Relaxed structures from a DFT study of EtSH adsorbed on bare Au(111)

They can include metastable forms and reference structures, such as a clean host or a free molecule. Learned potentials proposed many of the starting structures, and made any amorphous part.

A slab (Au64C2H6S), relaxed in r2SCAN+rVV10 with the first 32 atoms held:
73
Lattice="11.5975 0 0 -5.7987 10.0437 0 0 0 28" pbc="T T F"
Au 0 1.674 5
Au 2.899 1.674 5
Au 5.799 1.674 5
Au 8.698 1.674 5
Au -1.45 4.185 5
Au 1.45 4.185 5
Au 4.349 4.185 5
Au 7.248 4.185 5
Au -2.899 6.696 5
Au 0 6.696 5
Au 2.899 6.696 5
Au 5.799 6.696 5
Au -4.349 9.207 5
Au -1.45 9.207 5
Au 1.45 9.207 5
Au 4.349 9.207 5
Au 1.45 0.837 7.367
Au 4.349 0.837 7.367
Au 7.248 0.837 7.367
Au 10.148 0.837 7.367
Au 0 3.348 7.367
Au 2.899 3.348 7.367
Au 5.799 3.348 7.367
Au 8.698 3.348 7.367
Au -1.45 5.859 7.367
Au 1.45 5.859 7.367
Au 4.349 5.859 7.367
Au 7.248 5.859 7.367
Au -2.899 8.37 7.367
Au 0 8.37 7.367
Au 2.899 8.37 7.367
Au 5.799 8.37 7.367
Au 2.84 0.031 9.705
Au 5.746 0.035 9.711
Au 8.646 0.031 9.71
Au 11.54 0.034 9.718
Au 1.392 2.539 9.706
Au 4.292 2.544 9.717
Au 7.193 2.544 9.719
Au 10.096 2.54 9.709
Au -0.056 5.069 9.745
Au 2.844 5.056 9.712
Au 5.742 5.056 9.717
Au 8.642 5.051 9.709
Au 4.292 7.569 9.708
Au 7.19 7.571 9.702
Au -1.489 7.554 9.752
Au 1.376 7.558 9.752
Au -0.08 1.72 12.108
Au 2.815 1.721 12.109
Au 5.716 1.734 12.109
Au 8.62 1.724 12.109
Au -1.552 4.208 12.083
Au 1.393 4.203 12.078
Au 4.274 4.229 12.109
Au 7.157 4.228 12.111
Au -3.032 6.736 12.071
Au 2.853 6.739 12.088
Au 5.711 6.748 12.11
Au -4.437 9.258 12.102
Au -1.541 9.292 12.075
Au 1.384 9.291 12.09
Au 4.271 9.259 12.106
Au -0.087 6.759 12.174
H -1.716 8.933 14.624
H -0.034 5.233 14.722
H -2.371 6.496 14.652
S 0.032 6.578 14.718
C -1.651 6.901 15.369
C -1.838 8.39 15.569
H -2.849 8.586 15.927
H -1.732 6.354 16.309
H -1.125 8.792 16.29

A slab (Au64C2H6S), relaxed in r2SCAN+rVV10 with the first 32 atoms held:
73
Lattice="11.5975 0 0 -5.7987 10.0437 0 0 0 28" pbc="T T F"
Au 0 1.674 5
Au 2.899 1.674 5
Au 5.799 1.674 5
Au 8.698 1.674 5
Au -1.45 4.185 5
Au 1.45 4.185 5
Au 4.349 4.185 5
Au 7.248 4.185 5
Au -2.899 6.696 5
Au 0 6.696 5
Au 2.899 6.696 5
Au 5.799 6.696 5
Au -4.349 9.207 5
Au -1.45 9.207 5
Au 1.45 9.207 5
Au 4.349 9.207 5
Au 1.45 0.837 7.367
Au 4.349 0.837 7.367
Au 7.248 0.837 7.367
Au 10.148 0.837 7.367
Au 0 3.348 7.367
Au 2.899 3.348 7.367
Au 5.799 3.348 7.367
Au 8.698 3.348 7.367
Au -1.45 5.859 7.367
Au 1.45 5.859 7.367
Au 4.349 5.859 7.367
Au 7.248 5.859 7.367
Au -2.899 8.37 7.367
Au 0 8.37 7.367
Au 2.899 8.37 7.367
Au 5.799 8.37 7.367
Au 2.846 0.032 9.717
Au 5.74 0.031 9.705
Au 8.643 0.036 9.708
Au 11.55 0.031 9.706
Au 1.399 2.54 9.708
Au 4.293 2.54 9.707
Au 7.194 2.543 9.718
Au 10.094 2.543 9.719
Au -0.054 5.053 9.712
Au 2.842 5.07 9.75
Au 5.745 5.053 9.713
Au 8.645 5.055 9.718
Au -1.505 7.569 9.704
Au 1.408 7.558 9.748
Au 7.195 7.567 9.708
Au 4.274 7.554 9.751
Au -0.075 1.721 12.107
Au 2.823 1.714 12.105
Au 5.719 1.719 12.111
Au 8.619 1.733 12.112
Au -1.536 4.228 12.111
Au 1.351 4.201 12.085
Au 4.296 4.199 12.083
Au 7.179 4.228 12.109
Au -2.977 6.746 12.112
Au -0.115 6.734 12.077
Au 5.759 6.737 12.087
Au -4.42 9.256 12.104
Au -1.528 9.253 12.105
Au 1.359 9.291 12.08
Au 4.286 9.293 12.07
Au 2.838 6.748 12.173
H 4.976 8.342 14.645
H 1.296 6.619 14.709
S 2.642 6.566 14.71
H 2.53 8.969 14.712
C 2.95 8.234 15.403
C 4.44 8.43 15.595
H 4.629 9.431 15.986
H 4.854 7.7 16.293
H 2.412 8.279 16.351

A slab (Au64C2H6S), relaxed in r2SCAN+rVV10 with the first 32 atoms held:
73
Lattice="11.5975 0 0 -5.7987 10.0437 0 0 0 28" pbc="T T F"
Au 0 1.674 5
Au 2.899 1.674 5
Au 5.799 1.674 5
Au 8.698 1.674 5
Au -1.45 4.185 5
Au 1.45 4.185 5
Au 4.349 4.185 5
Au 7.248 4.185 5
Au -2.899 6.696 5
Au 0 6.696 5
Au 2.899 6.696 5
Au 5.799 6.696 5
Au -4.349 9.207 5
Au -1.45 9.207 5
Au 1.45 9.207 5
Au 4.349 9.207 5
Au 1.45 0.837 7.367
Au 4.349 0.837 7.367
Au 7.248 0.837 7.367
Au 10.148 0.837 7.367
Au 0 3.348 7.367
Au 2.899 3.348 7.367
Au 5.799 3.348 7.367
Au 8.698 3.348 7.367
Au -1.45 5.859 7.367
Au 1.45 5.859 7.367
Au 4.349 5.859 7.367
Au 7.248 5.859 7.367
Au -2.899 8.37 7.367
Au 0 8.37 7.367
Au 2.899 8.37 7.367
Au 5.799 8.37 7.367
Au 2.842 0.033 9.718
Au 5.739 0.03 9.704
Au 8.643 0.034 9.71
Au 11.545 0.03 9.71
Au 1.396 2.539 9.709
Au 4.29 2.539 9.707
Au 7.191 2.542 9.718
Au 10.091 2.541 9.719
Au -0.056 5.048 9.71
Au 5.741 5.052 9.713
Au 8.641 5.053 9.716
Au -1.508 7.569 9.703
Au 4.279 7.558 9.748
Au 7.194 7.568 9.705
Au 2.842 5.071 9.75
Au 1.412 7.556 9.751
Au -0.083 1.717 12.109
Au 2.816 1.713 12.108
Au 5.711 1.72 12.11
Au 8.613 1.73 12.112
Au -1.544 4.223 12.108
Au 1.345 4.197 12.09
Au 4.287 4.2 12.087
Au 7.171 4.226 12.108
Au -2.984 6.744 12.108
Au -0.124 6.731 12.066
Au 5.754 6.736 12.077
Au -4.43 9.253 12.105
Au -1.537 9.256 12.102
Au 1.352 9.296 12.082
Au 4.275 9.284 12.086
Au 2.795 6.737 12.172
H 0.069 6.834 14.545
S 3.078 6.724 14.694
H 1.769 8.681 14.805
H 2.499 5.538 14.963
C 1.788 7.793 15.444
C 0.428 7.14 15.535
H -0.296 7.849 15.942
H 0.449 6.259 16.179
H 2.167 8.082 16.425

A slab (Au64C2H6S), relaxed in r2SCAN+rVV10 with the first 32 atoms held:
73
Lattice="11.5975 0 0 -5.7987 10.0437 0 0 0 28" pbc="T T F"
Au 0 1.674 5
Au 2.899 1.674 5
Au 5.799 1.674 5
Au 8.698 1.674 5
Au -1.45 4.185 5
Au 1.45 4.185 5
Au 4.349 4.185 5
Au 7.248 4.185 5
Au -2.899 6.696 5
Au 0 6.696 5
Au 2.899 6.696 5
Au 5.799 6.696 5
Au -4.349 9.207 5
Au -1.45 9.207 5
Au 1.45 9.207 5
Au 4.349 9.207 5
Au 1.45 0.837 7.367
Au 4.349 0.837 7.367
Au 7.248 0.837 7.367
Au 10.148 0.837 7.367
Au 0 3.348 7.367
Au 2.899 3.348 7.367
Au 5.799 3.348 7.367
Au 8.698 3.348 7.367
Au -1.45 5.859 7.367
Au 1.45 5.859 7.367
Au 4.349 5.859 7.367
Au 7.248 5.859 7.367
Au -2.899 8.37 7.367
Au 0 8.37 7.367
Au 2.899 8.37 7.367
Au 5.799 8.37 7.367
Au 2.842 0.032 9.717
Au 5.742 0.032 9.72
Au 8.644 0.03 9.711
Au 11.538 0.03 9.707
Au 1.393 2.544 9.713
Au 4.293 2.544 9.717
Au 7.191 2.539 9.71
Au -0.071 5.047 9.747
Au 2.845 5.057 9.707
Au 5.742 5.058 9.704
Au -1.503 7.567 9.71
Au 1.398 7.564 9.71
Au 4.291 7.566 9.718
Au 7.187 7.564 9.703
Au 10.089 2.561 9.75
Au 8.657 5.046 9.751
Au -0.06 1.69 12.083
Au 2.824 1.718 12.108
Au 5.705 1.716 12.112
Au 8.591 1.692 12.09
Au 1.404 4.227 12.084
Au 4.265 4.236 12.11
Au 7.124 4.22 12.076
Au 2.82 6.744 12.108
Au 5.713 6.744 12.102
Au -2.997 6.791 12.073
Au -0.07 6.777 12.087
Au 4.265 9.249 12.105
Au -4.437 9.256 12.11
Au -1.533 9.266 12.112
Au 1.368 9.252 12.11
Au -1.539 4.23 12.164
H -3.079 5.944 14.613
S -1.421 4.212 14.697
H -0.579 5.259 14.811
H 7.864 4.368 15.044
C -2.93 5.077 15.262
C -2.868 5.449 16.728
H -2.059 6.156 16.921
H 7.791 5.926 17.019
H 8.88 4.572 17.358

A slab (Au64C2H6S), relaxed in rev-vdW-DF2 with the first 32 atoms held:
73
Lattice="11.688 0 0 -5.844 10.1221 0 0 0 28.2184" pbc="T T F"
Au 0 1.687 5.039
Au 2.922 1.687 5.039
Au 5.844 1.687 5.039
Au 8.766 1.687 5.039
Au -1.461 4.218 5.039
Au 1.461 4.218 5.039
Au 4.383 4.218 5.039
Au 7.305 4.218 5.039
Au -2.922 6.748 5.039
Au 0 6.748 5.039
Au 2.922 6.748 5.039
Au 5.844 6.748 5.039
Au -4.383 9.279 5.039
Au -1.461 9.279 5.039
Au 1.461 9.279 5.039
Au 4.383 9.279 5.039
Au 1.461 0.844 7.425
Au 4.383 0.844 7.425
Au 7.304 0.844 7.425
Au 10.227 0.844 7.425
Au 0 3.374 7.425
Au 2.922 3.374 7.425
Au 5.844 3.374 7.425
Au 8.766 3.374 7.425
Au -1.461 5.905 7.425
Au 1.461 5.905 7.425
Au 4.383 5.905 7.425
Au 7.304 5.905 7.425
Au -2.922 8.435 7.425
Au 0 8.435 7.425
Au 2.922 8.435 7.425
Au 5.844 8.435 7.425
Au 2.864 0.031 9.78
Au 5.792 0.035 9.787
Au 8.715 0.032 9.786
Au 11.632 0.034 9.794
Au 1.405 2.559 9.781
Au 4.328 2.564 9.793
Au 7.251 2.564 9.794
Au 10.176 2.56 9.785
Au -0.055 5.109 9.821
Au 2.868 5.095 9.787
Au 5.789 5.095 9.793
Au 8.711 5.091 9.785
Au -1.499 7.612 9.827
Au 1.388 7.617 9.827
Au 4.328 7.628 9.783
Au 7.249 7.629 9.778
Au -0.077 1.733 12.2
Au 2.841 1.734 12.2
Au 5.765 1.747 12.201
Au 8.69 1.737 12.201
Au -1.559 4.243 12.176
Au 1.406 4.238 12.17
Au 4.311 4.262 12.201
Au 7.217 4.262 12.203
Au -3.048 6.788 12.168
Au 2.878 6.792 12.178
Au 5.76 6.8 12.201
Au -4.466 9.329 12.195
Au 4.308 9.331 12.199
Au -1.55 9.362 12.167
Au 1.397 9.361 12.182
Au -0.083 6.812 12.276
H -0.161 5.277 14.844
S 0.043 6.619 14.846
H -2.372 6.774 14.807
H -1.494 9.148 14.792
C -1.601 7.101 15.524
C -1.64 8.604 15.742
H -2.624 8.894 16.136
H -1.724 6.549 16.465
H -0.867 8.932 16.451

A slab (Au64C2H6S), relaxed in vdW-DF2 with the first 32 atoms held:
73
Lattice="12.3119 0 0 -6.1559 10.6624 0 0 0 29.7248" pbc="T T F"
Au 0 1.777 5.308
Au 3.078 1.777 5.308
Au 6.156 1.777 5.308
Au 9.234 1.777 5.308
Au -1.539 4.443 5.308
Au 1.539 4.443 5.308
Au 4.617 4.443 5.308
Au 7.694 4.443 5.308
Au -3.078 7.109 5.308
Au 0 7.109 5.308
Au 3.078 7.109 5.308
Au 6.156 7.109 5.308
Au -4.617 9.774 5.308
Au -1.539 9.774 5.308
Au 1.539 9.774 5.308
Au 4.617 9.774 5.308
Au 1.539 0.889 7.821
Au 4.617 0.889 7.821
Au 7.694 0.889 7.821
Au 10.773 0.889 7.821
Au 0 3.554 7.821
Au 3.078 3.554 7.821
Au 6.156 3.554 7.821
Au 9.234 3.554 7.821
Au -1.539 6.22 7.821
Au 1.539 6.22 7.821
Au 4.617 6.22 7.821
Au 7.694 6.22 7.821
Au -3.078 8.886 7.821
Au 0 8.886 7.821
Au 3.078 8.886 7.821
Au 6.156 8.886 7.821
Au 3.005 0.036 10.29
Au 6.1 0.043 10.296
Au 9.184 0.031 10.3
Au 12.25 0.035 10.322
Au 1.477 2.693 10.295
Au 4.553 2.705 10.312
Au 7.635 2.702 10.315
Au 10.722 2.691 10.299
Au 3.019 5.367 10.3
Au 6.091 5.369 10.314
Au 9.169 5.36 10.296
Au 4.557 8.037 10.298
Au 7.624 8.042 10.288
Au -0.061 5.383 10.363
Au -1.587 8.02 10.362
Au 1.456 8.023 10.367
Au 1.49 4.45 12.827
Au -1.67 4.455 12.824
Au -3.264 7.145 12.817
Au 3.042 7.148 12.837
Au -1.655 9.901 12.81
Au 1.471 9.894 12.835
Au -0.086 1.826 12.882
Au 2.977 1.828 12.894
Au 9.15 1.832 12.87
Au 6.058 1.858 12.877
Au 4.535 4.49 12.888
Au 7.578 4.487 12.88
Au -0.108 7.204 12.901
Au 6.048 7.171 12.896
Au -4.718 9.831 12.887
Au 4.532 9.831 12.881
H -2.445 7.122 15.574
H -1.637 9.524 15.636
H -0.175 5.676 15.675
S -0.01 7.018 15.691
C -1.72 7.454 16.319
C -1.811 8.964 16.559
H -2.814 9.214 16.913
H -1.866 6.891 17.241
H -1.088 9.294 17.307
